rev-vdW-DF2 predicts that the reaction SiH(CH3)3* → Si(CH3)3* + H* on Ir(111) precovered with 7.8 Si per nm² (1.03 nm² cell) has a silicon-hydrogen distance in the activated complex (bond being broken) of 1.67 Å, a ν‡ (magnitude of the imaginary frequency, fixed slab) of 170 cm-1, a net adsorbate charge at the transition state from Bader analysis of -0.04 e and a zero-point vibrational energy correction to the forward reaction barrier of -0.07 eV.

r2SCAN+rVV10 gives an unsupported 6-cation-layer HfO2 (010) slab cleaved from the antipolar Pbca phase (indices based on a 10.0 × 5.2 × 5.0 Å unit cell, F substituted for 2 O per 50 Å² on each face, 2 F per O removed) (remark: not checked against measurements) an E_surf (mean of both faces, relative to the crystal and free HF and H2O at 0 K) of 0.2 J/m2, a total energy referenced to the monoclinic (P21/c) bulk crystal and isolated HF and H2O at T = 0 K of 66.4 meV per cation, a ΔE_bulk of the parent phase relative to the m-phase (P21/c) of 24.0 meV per cation and an abs(E_vac(top face) − E_vac(bottom face)) of 0.00 eV.

r2SCAN meta-GGA predicts that Mo diffusion along the Rh(111)/O-terminated α-quartz SiO2(0001) coincidence interface (13:4 coincidence cell, rotation angle 13.9°, SiO2 strained by -1.5% and -1.5%) (remark: this method missed its lab check; an idealized interface) has an energy penalty for substitutional occupancy by Mo relative to its most stable state there of 0.00 eV and an energy of substitutional Mo paired with an Rh-site vacancy, relative to the lowest-energy Mo state there of 0.43 eV.

r2SCAN ΔSCF on r2SCAN+rVV10 geometries predicts that a C atom (in a molecule with no bond to the surface; bonded to H, 2 C and Ru; one of 5 alike) of intact adsorbed (2,4-dimethylpentadienyl)(ethylcyclopentadienyl)ruthenium on am-SiO2 with a surface OH concentration of 4.1 per nm² (coverage 0.69 × 10¹⁴ cm⁻²) (remark: not checked against measurements; one small patch, and a learned potential made the glass; the surface is metastable, as it has a lower form) has a core-level C 1s binding-energy shift (relative to C bonded to H, 2 C and Ru in gaseous Ru(EtCp)(dmpd), a mean over 5 such atoms) of 0.02 eV, an initial-state part of the C 1s shift (relative to C bonded to H, 2 C and Ru in gaseous Ru(EtCp)(dmpd), a mean over 5 such atoms) of 0.68 eV and a final-state (screening) part of the C 1s shift (relative to C bonded to H, 2 C and Ru in gaseous Ru(EtCp)(dmpd), a mean over 5 such atoms) of -0.66 eV.

rev-vdW-DF2//r2SCAN+rVV10 gives the reaction In(CH3)3(g) + NH2* → NH(In(CH3)2)* + CH4(g) (exchange with a surface group; the two bonds swap partners) at a surface In atom on otherwise clean InN(10-10) (a neighbouring N bears H, 1.61 nm² cell) (remark: not checked against measurements; other bonds change too; the surface rearranged as it relaxed) an activation energy from the start of the reaction path of 1.60 eV, an energy of the transition state above the separated reactants of -0.38 eV and a backward barrier from the adsorbed products of 1.41 eV.

r2SCAN meta-GGA gives palladium on the tantalum site in hexagonal N6 Ta5 in P6_3/mcm, No. 193 (most favorable crystallographically distinct site) a Pd Bader charge of 0.36 e, a local magnetic moment on Pd of 0 μB, a relaxation volume of 4.5 Å³, a nearest Pd–N separation of 2.26 Å and a nearest Pd–Ta separation of 2.74 Å.

binary-encounter-Bethe (BEB) theory on G0W0 levels//ωB97X-D3(BJ) gives gaseous Al(OMe)2 (name: dimethoxoaluminium) (remark: not checked against measurements) a total ionization cross section at an incident electron energy of 10 eV of 0.212 Å², a total ionization cross section at an incident electron energy of 12 eV of 0.752 Å², a total ionization cross section at an incident electron energy of 15 eV of 1.99 Å², a total ionization cross section at an incident electron energy of 20 eV of 4.68 Å², a total ionization cross section at an incident electron energy of 30 eV of 8.59 Å² and a total ionization cross section at an incident electron energy of 50 eV of 11.9 Å².

RPBE//rev-vdW-DF2 gives Al(CH3)2Cl adsorbed on Al-terminated γ-TiAl(110) precovered with 17.5 Al per nm² (1.37 nm² surface supercell) (remark: the same calculation in rev-vdW-DF2 missed its lab check on clean surfaces; an adsorbed state may be short-lived) a ΔE_ads (negative for stable adsorption) of -0.42 eV and an E_ads − E_ads(clean surface), positive if weaker of 0.09 eV.

HSE06 hybrid DFT predicts that a substitutional bismuth impurity complexed with fluorine in an interstitial position in c-Si (most stable geometry for each charge state) (remark: the pair may not be bound) has a (+2/0) charge transition level above the VBM at -1.5% hydrostatic volume change of 0.102 eV, a (+2/0) charge transition level above the VBM at +1.5% hydrostatic volume change of 0.160 eV, a defect level (+2/0) above Ev with +2% biaxial strain in the (001) plane, in the energetically preferred orientation of 0.019 eV, an ε(+2/0) − E_VBM for the lowest-energy orientation under [110] uniaxial stress at -1% strain of 0.067 eV and an ε(+2/0) − E_VBM for the lowest-energy orientation under [110] uniaxial stress at +1% strain of 0.125 eV.

HSE06 on r2SCAN geometries predicts that an In atom (bonded to 5 O at 2.02 to 2.23 Å) in non-crystalline In-Zn oxide of metal composition In:Zn = 5:1 (pristine structure from quench run 6) (remark: such values missed their lab check, which had only other elements; a learned potential made the glass) has a ¹¹⁵In quadrupolar coupling constant C_Q of 175 MHz.

harmonic transition-state theory on RPBE//rev-vdW-DF2 gives CH3CH(CH3)OH* → CH3CH(CH2)OH* + H* on Ru(0001) precovered with 9.8 CO/nm² (1.02 nm² surface supercell) (remark: may be too fast, as any rise to the separated fragments isn't counted; the reactant is unbound in this method, so this means little) a lg(k_fwd/s⁻¹) at 200 °C of -1.6, a lg(k_fwd/s⁻¹) at 300 °C of 0.8 and a lg(k_fwd/s⁻¹) at 400 °C of 2.5.

rev-vdW-DF2 gives Al–N(CH3)2 bond cleavage in Al(N(CH3)2)(Cp)*, giving Al(Cp)* and N(CH3)2*, on Al-terminated NiAl(100) an aluminum-nitrogen distance in the activated complex (bond being broken) of 3.07 Å, a ν‡ (magnitude of the imaginary frequency, fixed slab) of 135 cm-1, a net adsorbate charge at the transition state from Bader analysis of -3.21 e and a zero-point vibrational energy correction to the forward reaction barrier of -0.04 eV.